Simulation summary

[r²SCAN] CoSi (cobalt silicide) (space group P2₁3), freestanding 1.1 nm thick membrane with (100) surface orientation, made, 20 atomic layers, both faces Co/Si-terminated and cut 0.87 Å above the next Co/Si layer, with 5.2 F atoms/nm² adsorbed in an ordered layer on the top face, 300 K, current along the more conductive in-plane <100> axis, by projection on atomic spheres (remark: magnetic here, unlike the bulk, perhaps spuriously; functionals differ widely on its moments): relative contribution of adsorbed fluorine to the ballistic conductance = 0.2 %, relative contribution of atomic layer 1 from the top (cobalt) to the ballistic conductance = 11.4 %, relative contribution of atomic layer 2 from the top (silicon) to the ballistic conductance = 0.4 %, relative contribution of atomic layer 3 from the top (silicon) to the ballistic conductance = 1.8 %, relative contribution of atomic layer 4 from the top (cobalt) to the ballistic conductance = 9.5 %, relative contribution of atomic layer 5 from the top (cobalt) to the ballistic conductance = 7.2 %
[r²SCAN] Mo (space group Im3̄m), freestanding 0.73 nm thick membrane with (111) surface orientation, made, 8 atomic layers, 300 K, current along [10-1], by projection on atomic spheres: G_layer/G_total (ballistic, layer 1 from the top) = 16.5 %, G_layer/G_total (ballistic, layer 2 from the top) = 10.8 %, G_layer/G_total (ballistic, layer 3 from the top) = 15.2 %, G_layer/G_total (ballistic, layer 4 from the top) = 7.6 %
[r²SCAN] Cu (space group Fm3̄m), freestanding 1.86 nm thick membrane with (111) surface orientation, made, 9 atomic layers, with 9 F atoms/nm² adsorbed in an ordered layer on the top face, 300 K, current along [10-1], by projection on atomic spheres: G_layer/G_total (ballistic, layer 6 from the top) = 11.4 %, G_layer/G_total (ballistic, layer 7 from the top) = 11.5 %, G_layer/G_total (ballistic, layer 8 from the top) = 10.9 %, G_layer/G_total (ballistic, layer 9 from the top) = 11.1 %
[r²SCAN] CoSi₂ (cobalt silicide) (space group Fm3̄m), freestanding 0.92 nm thick membrane with (111) surface orientation, made, 9 atomic layers, both faces Si-terminated and cut 0.77 Å above the next Co layer, 300 K, current along [10-1], by projection on atomic spheres: relative contribution of atomic layer 1 from the top (silicon) to the ballistic conductance = 5.1 %, relative contribution of atomic layer 2 from the top (cobalt) to the ballistic conductance = 27.7 %, relative contribution of atomic layer 3 from the top (silicon) to the ballistic conductance = 3.3 %, relative contribution of atomic layer 4 from the top (silicon) to the ballistic conductance = 3.2 %, relative contribution of atomic layer 5 from the top (cobalt) to the ballistic conductance = 21.3 %